Computed values

Crystal	Symmetry	Theory	Result
Rb2GaTiCl6	C2/m, no. 12	r²SCAN+U+rVV10	Ti–Cl nearest-neighbor distance 2.42 Å; Ga–Cl nearest-neighbor distance 2.83 Å; Rb–Cl nearest-neighbor distance 3.33 Å
Cs2TcBr4Cl2	C2/m, no. 12	r²SCAN+rVV10	Tc–Cl nearest-neighbor distance 2.37 Å; Tc–Br nearest-neighbor distance 2.52 Å; Cs–Br nearest-neighbor distance 3.64 Å
TaNiRhGa	I-4m2, no. 119	r2SCAN	Ni–Ga nearest-neighbor distance 2.66 Å; Ta–Ni nearest-neighbor distance 2.66 Å; Ta–Rh nearest-neighbor distance 2.66 Å
La12Ni5In	Immm, no. 71	r2SCAN	shortest Ni–Ni bond length 2.69 Å; La–Ni nearest-neighbor distance 2.77 Å; La–In nearest-neighbor distance 3.56 Å
Y6Ge2Te3Se	C2/m, no. 12	r²SCAN+rVV10	Y–Ge nearest-neighbor distance 2.81 Å; Y–Se nearest-neighbor distance 2.93 Å; Y–Te nearest-neighbor distance 3.09 Å
(NH4)2ReBr6	Fm-3m	r²SCAN+rVV10	N–H nearest-neighbor distance 1.03 Å; Re–Br nearest-neighbor distance 2.51 Å
Nb8O3(PO4)(P2O7)7	P1	r2SCAN	P–O nearest-neighbor distance 1.45 Å; Nb–O nearest-neighbor distance 1.69 Å
La3RuAl3Sn2	P-62m	r2SCAN	shortest Al–Al bond length 2.73 Å; Ru–Al nearest-neighbor distance 2.78 Å; La–Ru nearest-neighbor distance 2.92 Å; Al–Sn nearest-neighbor distance 3.08 Å
Fr2NaCrH6	P-3m1, no. 164	r2SCAN	Cr–H nearest-neighbor distance 1.76 Å; Na–H nearest-neighbor distance 2.27 Å; Fr–H nearest-neighbor distance 3.23 Å
CdTe	Pbca, no. 61	r²SCAN+rVV10	Cd–Te nearest-neighbor distance 2.79 Å
CoPd6Pt	C2/m, no. 12	r2SCAN	shortest Pd–Pd bond length 2.69 Å; Co–Pd nearest-neighbor distance 2.71 Å; Pd–Pt nearest-neighbor distance 2.76 Å
YSiF7	P21/c	r2SCAN	Si–F nearest-neighbor distance 1.69 Å; Y–F nearest-neighbor distance 2.16 Å
C14H16Cu2I2N2S	P-1, no. 2	r²SCAN+rVV10	H–C nearest-neighbor distance 1.08 Å; N–C nearest-neighbor distance 1.35 Å; C–S nearest-neighbor distance 1.82 Å; N–Cu nearest-neighbor distance 2.01 Å; Cu–I nearest-neighbor distance 2.58 Å
Tb11In6Ge4	I4/mmm, no. 139	r2SCAN	Tb–Ge nearest-neighbor distance 2.82 Å; shortest In–In bond length 2.95 Å; Tb–In nearest-neighbor distance 3.09 Å
Pa9O2N14	P-3	r2SCAN	Pa–N nearest-neighbor distance 2.24 Å; Pa–O nearest-neighbor distance 2.30 Å
Cu2PuBr6	P21/c, no. 14	r²SCAN+rVV10	Cu–Br nearest-neighbor distance 2.36 Å; Pu–Br nearest-neighbor distance 2.77 Å